DFT results

compound & symmetry & case & functional & result & experiment \\
\hline
W3N2 & R-3m & - & r²SCAN & crystal density 17.06 g/cc; formation energy ΔEcp relative to the most competing phases 125 meV atom⁻¹; crystal binding energy relative to isolated atoms 6.96 eV atom⁻¹; DOS(EF) 0.47 per eV per atom & - \\
GaNbSi & I4_1/amd & - & r2SCAN+D4 & crystal density 6.92 g/cc; formation energy ΔEcp relative to the most competing phases -6 meV atom⁻¹; DOS(EF) 0.17 per eV per atom & - \\
Tm11S14 & P-1 & - & r²SCAN & crystal density 6.90 g/cc; formation energy ΔEcp relative to the most competing phases -2 meV atom⁻¹; DOS(EF) 0.29 per eV per atom & - \\
Lu4TiSn3O14 & R-3m & - & r²SCAN & crystal density 8.25 g/cc; formation energy ΔEcp relative to the most competing phases 9 meV atom⁻¹; crystal binding energy relative to isolated atoms 6.24 eV atom⁻¹ & - \\
Hf12MgLi3N16 & Im-3m & - & r²SCAN & crystal density 11.27 g/cc; formation energy ΔEcp relative to the most competing phases 12 meV atom⁻¹; crystal binding energy relative to isolated atoms 6.80 eV atom⁻¹; DOS(EF) 0.11 per eV per atom & - \\
Al3W4B4 & Immm & - & GGA-PBEsol & crystal density 11.52 g/cc; formation energy ΔEcp relative to the most competing phases 19 meV atom⁻¹; DOS(EF) 0.24 per eV per atom & - \\
LuOsSi3 & I4mm & - & r²SCAN & crystal density 8.90 g/cc; formation energy ΔEcp relative to the most competing phases 85 meV atom⁻¹; crystal binding energy relative to isolated atoms 5.83 eV atom⁻¹; DOS(EF) 0.36 per eV per atom & - \\
Pt3ZnO7 & Pnma & - & r²SCAN & crystal density 9.23 g/cc; crystal binding energy relative to isolated atoms 4.25 eV atom⁻¹ & - \\
CuLuO2 & P4_2/mmc & - & r²SCAN & crystal density 6.01 g/cc; formation energy ΔEcp relative to the most competing phases 311 meV atom⁻¹; crystal binding energy relative to isolated atoms 5.77 eV atom⁻¹ & - \\
GaSe & C2/m & - & r2SCAN+rVV10 & crystal density 5.00 g/cc; formation energy ΔEcp relative to the most competing phases 17 meV atom⁻¹; crystal binding energy relative to isolated atoms 3.53 eV atom⁻¹ & GaSe (hexagonal (lamellar)): density 5.01 g/cm³ \\
WO3 & P6 & - & r2SCAN+U & crystal density 6.76 g/cc; formation energy ΔEcp relative to the most competing phases 9 meV atom⁻¹ & WO3 (P21/c): density 7.27 g/cm³ \\
FeTi6SbO16 & C2/m & - & r2SCAN+U & crystal density 4.70 g/cc; formation energy ΔEcp relative to the most competing phases 7 meV atom⁻¹ & - \\
Fe2Ga3N5 & I-4m2 & - & GGA-PBEsol & crystal density 6.20 g/cc; formation energy ΔEcp relative to the most competing phases 132 meV atom⁻¹; DOS(EF) 0.42 per eV per atom & - \\
Ga3InZnON4 & R3m & - & r2SCAN+rVV10 & crystal density 6.27 g/cc; formation energy ΔEcp relative to the most competing phases 66 meV atom⁻¹; crystal binding energy relative to isolated atoms 4.27 eV atom⁻¹ & - \\
Li16Cu5Al11 & I-43m & - & r²SCAN & crystal density 2.62 g/cc; formation energy ΔEcp relative to the most competing phases 17 meV atom⁻¹; crystal binding energy relative to isolated atoms 2.83 eV atom⁻¹; DOS(EF) 0.22 per eV per atom & - \\
TiVOs6B16 & P-6m2 & - & r²SCAN & crystal density 10.98 g/cc; formation energy ΔEcp relative to the most competing phases 38 meV atom⁻¹; crystal binding energy relative to isolated atoms 6.89 eV atom⁻¹; DOS(EF) 0.22 per eV per atom & - \\
Ta3Al7N12 & P31m & - & GGA-PBEsol & crystal density 6.16 g/cc; formation energy ΔEcp relative to the most competing phases 178 meV atom⁻¹ & - \\
NiS2O6F2 & P-3 & - & r2SCAN+U+rVV10 & crystal density 3.08 g/cc; formation energy ΔEcp relative to the most competing phases -45 meV atom⁻¹ & - \\
Mo3HfCs2O12 & R32 & - & r2SCAN+U & crystal density 5.32 g/cc & - \\
rock-salt BaO & Fm-3m & - & r²SCAN & crystal density 5.98 g/cc; formation energy ΔEcp relative to the most competing phases -511 meV atom⁻¹; crystal binding energy relative to isolated atoms 5.20 eV atom⁻¹ & density 5.992 g/cm³ (cubic, single crystal, 298 K), cohesive energy 5.09 eV per atom \\
Ti3SiC3 & P6_3/mmc & - & r²SCAN & crystal density 4.44 g/cc; formation energy ΔEcp relative to the most competing phases 114 meV atom⁻¹; crystal binding energy relative to isolated atoms 6.68 eV atom⁻¹; DOS(EF) 0.42 per eV per atom & - \\
pyrite-type MnTe2 & Pa-3 & - & r2SCAN+rVV10 & crystal density 6.28 g/cc; formation energy ΔEcp relative to the most competing phases -17 meV atom⁻¹; crystal binding energy relative to isolated atoms 3.23 eV atom⁻¹ & density 6.15 g/cm³ (from lattice constant) \\
FeNi2S3 & Pmmn & - & r²SCAN & crystal density 4.26 g/cc; formation energy ΔEcp relative to the most competing phases 70 meV atom⁻¹; crystal binding energy relative to isolated atoms 4.24 eV atom⁻¹; DOS(EF) 0.59 per eV per atom & - \\
CdKBSe3 & Cc & - & r2SCAN+rVV10 & crystal density 4.27 g/cc; formation energy ΔEcp relative to the most competing phases 61 meV atom⁻¹; crystal binding energy relative to isolated atoms 3.45 eV atom⁻¹ & - \\
Mg5Zn(NO3)(OH)7F4 & P21 & - & r²SCAN & crystal density 2.71 g/cc; formation energy ΔEcp relative to the most competing phases 40 meV atom⁻¹; crystal binding energy relative to isolated atoms 4.26 eV atom⁻¹ & - \\
WMoS4 & P-6m2 & - & vdW-DF-cx & crystal density 6.39 g/cc; formation energy ΔEcp relative to the most competing phases 0 meV atom⁻¹ & - \\
FeMnGdO5 & Pbam & - & r²SCAN & crystal density 6.44 g/cc; formation energy ΔEcp relative to the most competing phases -37 meV atom⁻¹; crystal binding energy relative to isolated atoms 5.80 eV atom⁻¹ & - \\
SnHf4Pt5S20 & C2/m & - & r2SCAN+rVV10 & crystal density 6.38 g/cc; formation energy ΔEcp relative to the most competing phases 28 meV atom⁻¹; crystal binding energy relative to isolated atoms 5.05 eV atom⁻¹ & - \\
NaN3 & I4/mcm & - & r²SCAN & crystal density 2.17 g/cc; formation energy ΔEcp relative to the most competing phases 21 meV atom⁻¹; crystal binding energy relative to isolated atoms 3.97 eV atom⁻¹ & NaN3 (hexagonal, R-3m): density 1.846 g/cm³ (293 K) \\
Ca2SnGeTe4 & Imma & no spin & r2SCAN+rVV10 & crystal density 5.27 g/cc; crystal binding energy relative to isolated atoms 3.73 eV atom⁻¹ & - \\
LaAsS & Pnma & - & r2SCANh & crystal density 5.67 g/cc; formation energy ΔEcp relative to the most competing phases 8 meV atom⁻¹ & - \\
Ge2SeS & R3m & - & r2SCAN+rVV10 & crystal density 4.90 g/cc; formation energy ΔEcp relative to the most competing phases 81 meV atom⁻¹; crystal binding energy relative to isolated atoms 3.66 eV atom⁻¹ & - \\